Calculated properties

Within r²SCAN+rVV10, La2BiO2(101) [I4/mmm] on top of LaRh(010) [Cmcm] is found to have a separation work of 1.42 J m⁻², a smallest cross-interface atomic separation of 2.46 Å and a contact potential across the interface of 0.354 eV. Pbcn CaB2O4(001) on R3m MoS2(0001) was studied in r²SCAN+rVV10, where its separation work equals 0.288 J m⁻², its smallest cross-interface atomic separation equals 2.98 Å and its interface dipole equals 0.0905 eV. Within r²SCAN+rVV10, the TaN-terminated Ta2N(10−11)–Ag(111) interface is found to have an ideal work of separation (W_sep) of 1.93 J m⁻², an adhesion energy W_ad (capped at twice the metal's surface energy) of 1.93 J m⁻², a contact angle θ of 55.9 deg and an interlayer distance at the interface of 2.18 Å. Within r²SCAN+rVV10, La2O2Se(0001) [P-3m1] on top of RbTmO2(0001) [R-3m] is found to have a separation work of 0.184 J m⁻², a smallest cross-interface atomic separation of 3.43 Å and an interface dipole of 0.517 eV. Within r²SCAN+rVV10, CaO(100) [Fm-3m] on top of BaGeF6(01-12) [R-3m], fit 2 is found to have a separation work of 0.417 J m⁻², a smallest cross-interface atomic separation of 2.24 Å and an interface dipole of -1.02 eV. Pm-3n Nb3Au(100) on Im-3m Nb(100) was studied in r²SCAN+rVV10, where its separation work equals 4.29 J m⁻², its smallest cross-interface atomic separation equals 2.50 Å and its contact potential across the interface equals 0.236 eV. Within r²SCAN+rVV10, ZrO2(100) [P4_2/nmc] on top of PtO2(100) [Pnnm], fit 2 is found to have a separation work of 2.21 J m⁻², a smallest cross-interface atomic separation of 1.98 Å and an interface dipole of -2.83 eV. Within r²SCAN+rVV10, TiN(100) [Fm-3m] on top of CoSi(100) [P2_13] is found to have a separation work of 2.71 J m⁻², a smallest cross-interface atomic separation of 1.92 Å and a contact potential across the interface of -1.72 eV. SrNiF6(11-20) [R-3m] on top of Ga2O3(100) [C2/m] was studied in r²SCAN+rVV10, where its separation work equals 0.380 J m⁻², its smallest cross-interface atomic separation equals 2.30 Å and its interface dipole equals 0.383 eV. Fm-3m Au(111) on Pmn21 Cu2MgSiSe4(010) was studied in r²SCAN+rVV10 (remark: this method failed a lab check: work of separation), where its separation work equals 0.842 J m⁻². Ti2AlN(0001) [P6_3/mmc] on top of BiVO4(001) [Pbcn] was studied in r²SCAN+rVV10 (remark: this method failed a lab check: work of separation), where its separation work equals 3.64 J m⁻². SnSe(100) [Pnma] on top of GeTe(110) [Fm-3m] was studied in r²SCAN+rVV10, where its separation work equals 0.383 J m⁻², its smallest cross-interface atomic separation equals 3.30 Å and its interface dipole equals -0.124 eV. Within r²SCAN+rVV10, Na3AgO2(112) [Ibam] on top of ZnO(10-10) [P6_3mc] is found to have a separation work of 1.13 J m⁻², a smallest cross-interface atomic separation of 1.89 Å and an interface dipole of -1.96 eV. HgCdTe2(112) [P-4m2] [zincblende (110)] on top of Si(110) [Fd-3m], fit 2 was studied in r²SCAN+rVV10, where its separation work equals 1.40 J m⁻², its smallest cross-interface atomic separation equals 2.42 Å and its interface dipole equals -0.748 eV. FeNi(101) [P4/mmm] on top of Cu(111) [Fm-3m] was studied in r²SCAN+rVV10, where its separation work equals 4.17 J m⁻², its smallest cross-interface atomic separation equals 2.51 Å and its contact potential across the interface equals -0.0534 eV. F-43m ScAuSn(110) on R-3m RbLuO2(10-11), fit 2 was studied in r²SCAN+rVV10, where its separation work equals 1.41 J m⁻², its smallest cross-interface atomic separation equals 1.96 Å and its interface dipole equals 4.83 eV. InSb(110) [F-43m] on top of BaB2Se6(001) [Cmce] was studied in r²SCAN+rVV10, where its separation work equals 0.283 J m⁻², its smallest cross-interface atomic separation equals 2.73 Å and its interface dipole equals -0.454 eV. Pb2OClF(111) [Cmme] on top of K2PtS2(011) [Immm] was studied in r²SCAN+rVV10, where its separation work equals 0.494 J m⁻², its smallest cross-interface atomic separation equals 2.58 Å and its interface dipole equals 0.590 eV. R3m InGaZnO4(11-20) on Pnnm PtO2(110) was studied in r²SCAN+rVV10, where its separation work equals 1.42 J m⁻², its smallest cross-interface atomic separation equals 1.93 Å and its interface dipole equals -1.68 eV. CuI(110) [F-43m] on top of BaSnO3(110) [Pm-3m] was studied in r²SCAN+rVV10, where its separation work equals 0.916 J m⁻², its smallest cross-interface atomic separation equals 1.94 Å and its interface dipole equals 0.201 eV. GdNbO4(010) [C2/c] on top of HfO2(100) [P4_2/nmc] was studied in r²SCAN+rVV10, where its separation work equals 1.61 J m⁻², its smallest cross-interface atomic separation equals 2.16 Å and its interface dipole equals 0.325 eV. P21/m TiS3(10-1) on Fd-3m Ge(111), fit 4 was studied in r²SCAN+rVV10, where its separation work equals 0.985 J m⁻², its smallest cross-interface atomic separation equals 2.24 Å and its interface dipole equals 0.607 eV. Pm-3m LaPd3(111) on Immm Li2PdO2(011) was studied in r²SCAN+rVV10 (remark: this method failed a lab check: work of separation), where its separation work equals 1.28 J m⁻². Na(110) [Im-3m] on top of Ir3Si4(100) [Pnma] was studied in r²SCAN+rVV10, where its separation work equals 1.47 J m⁻², its smallest cross-interface atomic separation equals 2.81 Å and its contact potential across the interface equals -1.81 eV.